First-principles data

clean RuAl(110) surface, ordered monolayer of the carboxylic acid C7H5F9O2 (R-COOH → RCOO* + ½ H2, R = 1H,1H,2H,2H-perfluorohexyl), 2-molecule cell, 3.19 molecules/nm²
functional: r2SCAN+rVV10 on rev-vdW-DF2 geometries
remark: not checked against measurements; r2SCAN+rVV10's magnetism here may be an artefact
monolayer formation energy per molecule from the uncoated substrate and the vapor (negative values favorable): -1.84 eV
substrate work function before coating: 4.82 eV